Calculated properties

Task: estimate the r2SCAN on r2SCAN+rVV10 geometries result for anatase TiO2 (001) (bulk I41/amd, free-standing slab, 6 cation layers) (2×2 cell, with 1 × (O replaced by 2 Cl) on each face per 57 Å² cell) (remark: not checked against measurements; these methods wrongly put other TiO2 phases below rutile).
Answer: energy relative to the bulk rutile (P42/mnm) phase and free HCl and H2O at 0 K 164.7 meV per cation and energy of the bulk counterpart above bulk rutile (P42/mnm) -42.5 meV per cation